DFT results

rhombohedral Se2SnV (No. 166) was studied in DFT (r2SCAN), where its states at Fermi level with spin-orbit coupling equals 0.61 per eV per atom.